| compound | symmetry | case | theory | remark | result |
|---|---|---|---|---|---|
| Ca₂PtInN | P4/mmm, #123 | - | HSE06 hybrid DFT | - | electronic density of states near the Fermi level (within about 0.2 eV) 0.438 states/eV per atom; Hill shear modulus 37.41 GPa; Hill-averaged Young's modulus 96.36 GPa; C11 129.6 GPa; C12 10.40 GPa; C13 71.70 GPa |
| NiPdGaAl | F4̄3m, #216 | - | r²SCAN+rVV10 | - | electronic density of states near the Fermi level (within about 0.2 eV) 0.360 states/eV per atom; mean Fermi velocity ⟨vF⟩ 8.740 10⁵ m/s |
| TiZn₂Ga | P4/mmm, #123 | on the lattice of VZn2Ga | r2SCAN meta-GGA | - | electronic density of states near the Fermi level (within about 0.2 eV) 0.326 states/eV per atom; mean Fermi velocity ⟨vF⟩ 5.761 10⁵ m/s; unscreened plasma energy averaged over polarisation directions 4.918 eV; ab-plane unscreened plasma frequency 5.120 eV; unscreened plasma frequency along c 4.485 eV; direction-averaged ρλ 14.00 10⁻¹⁶ Ω m² |
| Ca₃InN | Pm3̄m, #221 | - | rev-vdW-DF2 | - | electronic density of states near the Fermi level (within about 0.2 eV) 0.702 states/eV per atom |
| Ca3Cd | Pm-3m | - | r²SCAN+SOC | - | electronic density of states near the Fermi level (within about 0.2 eV) 1.069 states/eV per atom |
| A15 V3Pd | Pm-3n | - | r2SCAN meta-GGA | - | electronic density of states near the Fermi level (within about 0.2 eV) 1.502 states/eV per atom; Hill shear modulus 88.81 GPa; Hill-averaged Young's modulus 233.9 GPa; C11 384.7 GPa; C12 126.9 GPa; C44 68.94 GPa |
| Ti₃Pt₂NiGa₃ | P6̄2m, #189 | - | HSEsol+SOC | - | electronic density of states near the Fermi level (within about 0.2 eV) 0.397 states/eV per atom |
| BaAuSn3 | I4mm | - | r²SCAN+rVV10 | - | electronic density of states near the Fermi level (within about 0.2 eV) 0.232 states/eV per atom |
| Sr2PtCuAs2 | P-6m2 | - | r2SCAN meta-GGA | - | electronic density of states near the Fermi level (within about 0.2 eV) 0.315 states/eV per atom; unscreened plasma energy averaged over polarisation directions 3.621 eV; ab-plane unscreened plasma frequency 4.418 eV; unscreened plasma frequency along c 0.556 eV; direction-averaged ρλ 27.40 10⁻¹⁶ Ω m²; ρλ figure of merit for basal-plane transport 18.88 10⁻¹⁶ Ω m² |
| ZrNi5As | P4/mmm | - | HSE06 hybrid DFT | - | electronic density of states near the Fermi level (within about 0.2 eV) 0.340 states/eV per atom |
| LaZnGa | Ima2, #46 | - | vdW-DF2 | - | electronic density of states near the Fermi level (within about 0.2 eV) 0.504 states/eV per atom |
| V₅Si | Cmmm, #65 | at 4.5 GPa | HSE06 hybrid DFT | - | electronic density of states near the Fermi level (within about 0.2 eV) 0.498 states/eV per atom |
| MgIr₃ | Imm2, #44 | -2.25% biaxial strain in the (001) plane | GGA-PBEsol | - | electronic density of states near the Fermi level (within about 0.2 eV) 0.452 states/eV per atom; mean Fermi velocity ⟨vF⟩ 5.710 10⁵ m/s; ΔE vs. the undeformed cell 24.88 meV per atom; average in-plane normal stress (+ tensile, − compressive) -13.02 GPa |
| La₄Cu₃Ge | Pmm2, #25 | - | HSE06 hybrid DFT | - | electronic density of states near the Fermi level (within about 0.2 eV) 0.851 states/eV per atom |
| W2IrCo | I4/mmm | on the lattice of W2IrRh | vdW-DF-cx | - | electronic density of states near the Fermi level (within about 0.2 eV) 0.530 states/eV per atom; mean Fermi velocity ⟨vF⟩ 5.994 10⁵ m/s; maximum local spin moment 0.000 μ_B |
| WCu3 | Pmm2 | on the lattice of WAl3 | HSE06 hybrid DFT | - | electronic density of states near the Fermi level (within about 0.2 eV) 0.497 states/eV per atom; mean Fermi velocity ⟨vF⟩ 3.781 10⁵ m/s |
| TiTaV2Ge2 | P4mm | - | GGA-PBEsol | - | electronic density of states near the Fermi level (within about 0.2 eV) 0.449 states/eV per atom; Hill shear modulus 47.76 GPa; Hill-averaged Young's modulus 132.0 GPa; C11 221.7 GPa; C12 218.2 GPa; C13 108.9 GPa |
| CaMgIn | P4/nmm, #129 | at 3 GPa | LDA (VWN) | - | electronic density of states near the Fermi level (within about 0.2 eV) 0.437 states/eV per atom |
| alpha-Sn | Fd-3m | +6.75% shear strain between [110] and [001] | MS1 | - | electronic density of states near the Fermi level (within about 0.2 eV) 0.083 states/eV per atom; ΔE vs. the undeformed cell 13.19 meV per atom; shear stress 1.816 GPa |
| AlLa₂Y | P4mm, #99 | - | HSE06 hybrid DFT | - | electronic density of states near the Fermi level (within about 0.2 eV) 0.815 states/eV per atom; mean Fermi velocity ⟨vF⟩ 3.348 10⁵ m/s |
| ZnPd₂In | Fm3̄m, #225 | - | r2SCAN meta-GGA | - | electronic density of states near the Fermi level (within about 0.2 eV) 0.340 states/eV per atom; mean Fermi velocity ⟨vF⟩ 10.58 10⁵ m/s; unscreened plasma energy averaged over polarisation directions 8.113 eV; direction-averaged ρλ 8.193 10⁻¹⁶ Ω m² |
| CeAu2In | Fm-3m | - | GGA-PBEsol | doubtful: the average over energy may be far from the value at the Fermi level itself, and can even change the other way | electronic density of states near the Fermi level (within about 0.2 eV) 1.759 states/eV per atom |
| YSc3Cu4 | P4/mmm | - | GGA-PBEsol | - | electronic density of states near the Fermi level (within about 0.2 eV) 0.644 states/eV per atom; Hill shear modulus 38.73 GPa; Hill-averaged Young's modulus 101.8 GPa; C11 150.5 GPa; C12 52.44 GPa; C13 70.79 GPa |
| Pt₃Se₄Te₂ | P3m1, #156 | +0.8% uniaxial strain along [11-20] | DFT-LDA | - | electronic density of states near the Fermi level (within about 0.2 eV) 0.340 states/eV per atom |
| LiNi | R3̄m, #166 | - | GGA-PBEsol | doubtful: the average over energy may be far from the value at the Fermi level itself, and can even change the other way | electronic density of states near the Fermi level (within about 0.2 eV) 0.911 states/eV per atom |
| TiIrSi₂ | Pmc2₁, #26 | - | optPBE-vdW | - | electronic density of states near the Fermi level (within about 0.2 eV) 0.633 states/eV per atom |
| alpha-iron disilicide | - | - | GGA-PBEsol | - | electronic density of states near the Fermi level (within about 0.2 eV) 0.398 states/eV per atom; mean Fermi velocity ⟨vF⟩ 2.401 10⁵ m/s |
| Zr₂HgN | Cmcm, #63 | on the lattice of Zr2ZnN | optB88-vdW | - | electronic density of states near the Fermi level (within about 0.2 eV) 0.476 states/eV per atom |
| 2H-gold | - | - | DFT-LDA | - | electronic density of states near the Fermi level (within about 0.2 eV) 0.296 states/eV per atom; mean Fermi velocity ⟨vF⟩ 12.95 10⁵ m/s |
| ScHfRuPt | F4̄3m, #216 | - | WC | - | electronic density of states near the Fermi level (within about 0.2 eV) 0.724 states/eV per atom; mean Fermi velocity ⟨vF⟩ 4.688 10⁵ m/s |
| Ga₅N₄P | R3m, #160 | - | DFT-LDA | - | electronic density of states near the Fermi level (within about 0.2 eV) 0.053 states/eV per atom |
| TiNbAl4 | Amm2 | - | r²SCAN+SOC | - | electronic density of states near the Fermi level (within about 0.2 eV) 0.387 states/eV per atom |